Calculated properties

alpha-quartz silicon dioxide (space group P3<sub>2</sub>21, no. 154), (Ge<sub>Si</sub> + Na<sub>i</sub>) complex, N↑ − N↓ equivalent to 0 μB at q = +1 and 1 μB at q = 0, higher-lying local minimum at q = 0; HISS + one-dimensional multiphonon theory with HSE06 coupling (remark: one charge is never the lowest (negative U); the carrier changes its orbital on the way; from an extrapolated curve; near or past the s-wave limit, so it only shows fast capture; such values missed their lab check badly, and real capture can be far faster); electron trapping cross-section at 300 K, direct multiphonon mechanism, trap charge +1 before capture: 4.4e-13 cm²
GeO<sub>2</sub> glass, reaction Ge-O + NH3 → Ge-NH2 + H-O of one molecule with one Ge-O bond, a single 1.76 Å bond, picked for its low product energy, between the attacked Ge (bound to 4 O) and the leaving O (bound to 2 Ge, bond angle 142°); transition-state theory on r2SCAN+rVV10 (remark: not checked against measurements; a learned potential made the glass; no tunnelling or back reaction); pre-exponential factor including the ZPE term at 25 °C (log10 of the value in s⁻¹): 13.6; log10 of the reaction rate constant k in s⁻¹ at 400 °C, starting from the molecular precursor state beside the bond: 8.7; log10 of the reaction rate per bond in s⁻¹ at 400 °C, in equilibrium with the gas at 1 bar: 4.7; pre-exponential factor including the ZPE term at 400 °C (log10 of the value in s⁻¹): 13.1; log10 of the reaction rate constant k in s⁻¹ at 900 °C, starting from the molecular precursor state beside the bond: 10.4; log10 of the reaction rate per bond in s⁻¹ at 900 °C, in equilibrium with the gas at 1 bar: 4.7
clean Ge(111)-(2×2) with adatoms, reaction SiH3Cl(g) → SiH2Cl* + H* (dissociative adsorption; SiH2Cl goes to the Ge rest atom and H to the Ge adatom) at an adatom and the nearest rest atom (bare Ge and bare Ge), surface cell area 1.66 nm²; transition-state theory on r2SCAN+rVV10 (remark: this method missed its lab check on barriers); lg(r/s⁻¹) per free surface site, gas → TS, 1 Torr, 300 °C: -1.8; lg(r/s⁻¹) per free surface site, gas → TS, 1 Torr, 400 °C: -1.3; lg(r/s⁻¹) per free surface site, gas → TS, 1 Torr, 500 °C: -0.9; log10 k (s⁻¹) for barrier crossing from the adsorbed state, 300 °C: 5.4; log10 k (s⁻¹) for barrier crossing from the adsorbed state, 400 °C: 6.2; log10 k (s⁻¹) for barrier crossing from the adsorbed state, 500 °C: 6.8
(10-10) surface of AlN, otherwise clean, reaction GaCl2* → GaCl* + Cl* (decomposition of an adsorbed fragment; the group's Cl moves to a surface Al atom that is three or more bonds from its site, and its Ga atom bonds to a surface N atom that is two bonds from its site) at two bonded surface atoms (Al-H and N-GaCl2), 1.23 nm² surface cell; rev-vdW-DF2//r2SCAN+rVV10 (remark: not checked against measurements; the initial surface has a lower form; the surface rearranged as it relaxed); ΔE: -0.59 eV
amorphous Ga-Zn oxide (Ga:Zn = 1:2), Zn atom (neighbours O at 1.96, 2.01 and 2.05 Å; H at 1.70 Å; nearest metal Zn at 2.90 Å; 1.7 Å from the defect) at an O vacancy holding two H (charge 0; as two H on metals; the missing O was bonded to 4 Zn; nearest metals Zn at 1.6 Å, Zn at 1.8 Å, Zn at 2.3 Å, Zn at 2.6 Å and Zn at 3.4 Å); LAK ΔSCF on r2SCAN geometries (remark: not checked against measurements; a learned potential made the glass); Zn 2p binding energy relative to the average for zinc in the defect-free film: 0.37 eV
clean (-111) face of HfO<sub>2</sub> in the monoclinic phase, surface Hf atom (bonded to 6 O, and to N of the adsorbate; 0.9 Å below the adsorbate-free surface's top heavy atom) beside the adsorbed product of the step SiH2(NEt2)2 → SiH2(NEt2)* + NEt2*, adsorption density 0.76 nm⁻²; r2SCAN ΔSCF on r2SCAN+rVV10 geometries (remark: its lab check passed, but had no case like this; the product may have lower forms; less sure for a transition metal in a compound); XPS chemical shift of Hf 4f7/2 from the substrate component: 0.31 eV; Hf 4f7/2 CLS in the initial-state approximation, relative to the substrate peak: 0.32 eV; Hf 4f7/2 core-level shift from the substrate line (final-state part only): -0.01 eV
substitutional molybdenum impurity at the Σ5 (310)[001] symmetric tilt grain boundary in face-centered cubic copper, uniaxial tensile strain along the GB normal at 0 K with fixed transverse dimensions, one molybdenum atom per 0.20 nm² of GB, bicrystal of 40 sites, 3.6 Å wide at its narrowest, 12 Å between GBs, strain measured from the undoped bicrystal's length; DFT-r2SCAN (remark: not fully relaxed); largest void radius at 24% strain (measured to the nearest nucleus): 2.5 Å; largest in-plane relative displacement of adjacent atoms at 24% strain: 0.8 Å
HfO<sub>2</sub> (Pca2₁) doped with Sn at 6.25% of the cation sublattice, (111) thin film, +2% epitaxial strain, one Hf<sub>30</sub>Sn<sub>2</sub>O<sub>64</sub> SQS supercell, lowest unconstrained path found for ferroelectric switching of 32 f.u.; HSE06 on r2SCAN+rVV10 geometries (remark: not checked against measurements); switching barrier E<sub>b</sub>: 51.5 meV per formula unit